[r²SCAN+rVV10] C₄H₇O₃N [Pc]: hole effective mass along the b axis = 8.1 m_0, a-axis hole effective mass = 13 m_0
[DFT (r2SCAN)] Sc₂Ru₅Si₃ (scandium ruthenium silicide) [Cmc2₁]: product of resistivity and electron mean free path along the least favourable axis = 51.8 ×10⁻¹⁶ Ω m²
[r²SCAN+U] Na₄Ni₇P₆O₂₄ [Cm]: closest P–O contact distance = 1.50 Å, closest Ni–O contact distance = 2.00 Å, closest Na–O contact distance = 2.34 Å
[hybrid DFT (HSE06)] PbVO₆P [P2₁/c]: calculated smallest direct gap = 3.67 eV, calculated E_gap with SO coupling = 3.62 eV, calculated direct band gap with SOC = 3.64 eV
[r²SCAN+rVV10] Ra₂CuCl₆ (radium copper chloride) [P2₁/c]: unsigned on-site spin magnetic moment (Cu, w/ SOC) = 0.58 μ_B, total spin moment (SOC included) = 1.00 μB per formula unit
[r²SCAN+rVV10 shifted to the HSE06 gap] beta-SeO₂: refractive index n along [100] at λ = 589 nm = 2.13, refractive index n_b at 589 nm = 2.10, RI at 589 nm (along c) = 1.94 [measured: SeO2 (P42/mbc): refractive index 1.76 (at 589 nm, in the basal plane), refractive index 1.76 (at 589 nm)]
[DFT (r2SCAN)] Na₂PbTcF₈ (sodium lead technetium fluoride) [P2/m]: energy offset ΔE to the next same-spin valence band = 0.06 eV
[r²SCAN shifted to the HSE06 gap] LiGdNiGe (lithium gadolinium nickel germanide) [F4̄3m]: static refractive index n(0) = 4.52, high-frequency relative permittivity = 20.4, index of refraction n for 589 nm light = 3.72, E_onset (direct absorption, α = 1/μm) = 1.22 eV, calculated offset of the absorption onset above the band gap = 0.44 eV, E_onset (direct absorption, α = 10/μm) = 1.27 eV
[r²SCAN+rVV10] Bi₂La₆AsSe₃ [C2/m]: calculated E_gap with SO coupling = 0.00 eV
[r²SCAN+rVV10] Rb₄Pu₃SnTe₈ (rubidium plutonium tin telluride) [R3̄m]: volume per atom = 38 Å³/atom
[DFT (r2SCAN)] intermetallic YSc₃ [Pmm2]: magnetic moment at the Y site = 0.29 μ_B
[DFT (r2SCAN)] CoPTe [Pca2₁]: EFG V_zz (Te) = 19.4 ×10²¹ V/m², EFG asymmetry parameter η at the Te site = 0.09